| formula | case | functional | remark | result |
|---|---|---|---|---|
| a-HfO2 at 6.7 OH nm⁻² with surface-bound O-Ru(C6H6)(chd·H)* from the Ru(C6H6)(chd) + O-H* step that moves H onto chd | reaction Ru(C6H6)(chd·H)* + H2 → RuH(C6H6)(chd·H)* + H* (with that H on an atom that held the fragment), 1.19 nm² surface unit cell, gas-phase pressure of 10 Pa | transition-state theory on rev-vdW-DF2//r2SCAN+rVV10 | not checked against measurements; a barrierless path may exist; a lower path may exist; one patch of a glass that a learned potential made; with estimated vibrations | decadic logarithm of the rate coefficient in s⁻¹ for reaction out of the adsorbed state at 250 °C -5.9 |
| amorphous SiO2 with 4.1 OH per 100 Å² of surface | reaction [C6H5O3P]H* + Ru(EtCp)2 → [C6H5O3P]Ru(EtCp)* + EtCpH (Ru(EtCp)2 = bis(ethylcyclopentadienyl)ruthenium) at a full inhibitor layer of phenylphosphonic acid (bound by PhPO3H2 + OH* → PC6H6O3* + H2O; 3.4 per nm²), less one molecule per cell,, 1.45 nm² surface unit cell, gas-phase pressure of 10 Pa | transition-state theory on rev-vdW-DF2//r2SCAN+rVV10 | not checked against measurements; an unconfirmed saddle; one patch of a glass that a learned potential made; the slab has a lower form; with estimated vibrations | decadic logarithm of the rate coefficient in s⁻¹ for reaction out of the adsorbed state at 250 °C -12.5 |
| bare W(110) slab | reaction Hf(NMe2)4 → C8H23HfN4* + H* (by C-H scission; Hf(NMe2)4 = tetrakis(dimethylamido)hafnium) at a full inhibitor layer of aniline (bound by aniline → C6H6N* + ½ H2; 2.7 per nm²), 1.48 nm² surface unit cell, gas-phase pressure of 10 Pa | transition-state theory on optB88-vdW//r2SCAN+rVV10 | not checked against measurements; an unconfirmed saddle; the inhibitors move aside, over an unknown barrier; with estimated vibrations | decadic logarithm of the rate coefficient in s⁻¹ for reaction out of the adsorbed state at 250 °C -1.6 |
| pristine TiN(100) | reaction MoO2Cl2 → MoO2Cl* + Cl* at a full inhibitor layer of methanesulfonic acid (bound by MeSO3H → CH3SO3* + ½ H2; 5.6 per nm²), 1.78 nm² surface unit cell, gas-phase pressure of 10 Pa | transition-state theory on optB88-vdW//r2SCAN+rVV10 | not checked against measurements; from a constrained structure, not a true saddle; its electronic state is in doubt; with estimated vibrations | decadic logarithm of the rate coefficient in s⁻¹ for reaction out of the adsorbed state at 400 °C -26.7 |